First-principles data

r2SCAN run on Ag3Sn2Ge3P6 (100) (space group #217), top layer half a layer of Ge, then 2 Sn finished: Ge surface-atom displacement along the outward normal, referenced to the slab center = -0.02 angstrom
r2SCAN+rVV10 run on In3TeSe3 (0001) (space group #148), top layer 3 Se, then 3 In finished: workfunction = 5.02 eV